α-cristobalite SiO2(101) slab with single (Q3) silanols at a coverage of 4.9 nm⁻², Si atom (in Cl2Si; bonded to 2 Cl, and to O and Si of the surface) of reacted SiCl2 (turned into Cl2HOSi (with OH from the slab, on Si)), coverage 0.61 per nm² | HSE06 ΔSCF on r2SCAN+rVV10 geometries (remark: not checked against measurements; other products may be lower) | Si 2p3/2 chemical shift referenced to the silicon atom bonded to 2 Cl in the free SiCl2 molecule: -1.18 eV
the gas-phase dissociation Y(SH)2⁺ → Y(SH)⁺ + SH | ωB97M-V//ωB97X-D3(BJ) (remark: not checked against measurements) | fragmentation energy at 0 K: 3.73 eV